AuNiF6 (space group P3)
functional: PET-OMat-S (machine-learned potential)
bulk modulus: 23 GPa

ordered OsSbTe0.5S0.5 (space group P-1), -3.6% uniaxial strain along [010]
functional: PBEsol
volume: 19.9 Å³/atom

La2SnBr2 (space group P-3m1)
functional: r2SCAN+D3(BJ)
remark: without LO-TO splitting
highest zone-center phonon frequency: 154 cm-1

Cs2MnF5 (space group P4/mmm)
functional: PBEsol+DMFT
remark: not the ground state
largest lasting moment of a d shell in the paramagnet: 3.918 μB
largest instantaneous moment of a d shell: 3.969 μB